Computed values

When a Ga atom (bonded to 3 C, and to N of the surface) of intact adsorbed GaEt3 on bare, distorted (100) surface of cubic TaN (θ = 0.65 nm⁻²) is calculated with r2SCAN on r2SCAN+rVV10 geometries (remark: the thin slab distorts; the surface is metastable, as it has a lower form), the Bader charge of Ga (ground state) is 1.29 e, the Bader charge of Ga (with the core hole, counting its charge) is 1.52 e and the adsorbate's gain of Bader electrons with the core hole (which overstates the charge transfer) is 0.46.
When the hydrolysis of the Si–O bond of Si(OH)2F-OH in aqueous solution (3 additional explicit water molecules, pure water, associative mechanism) is calculated with ωB97M-V/C-PCM//B3LYP-D4 (remark: this method missed its lab check), the Gibbs energy of the reactant complex relative to the separated reactants (25 °C) is 6.3 kJ/mol, the Gibbs energy of the first transition state relative to the separated reactants (Si-O forms, 25 °C) is 38.4 kJ/mol, the Gibbs energy of the first intermediate relative to the separated reactants (adduct, 25 °C) is 37.6 kJ/mol, the Gibbs energy of the second transition state relative to the separated reactants (2 H transfers, 25 °C) is 66.2 kJ/mol, the Gibbs energy of the second intermediate relative to the separated reactants (adduct, 25 °C) is 51.9 kJ/mol and the Gibbs energy of the third intermediate relative to the separated reactants (adduct, 25 °C) is 33.2 kJ/mol.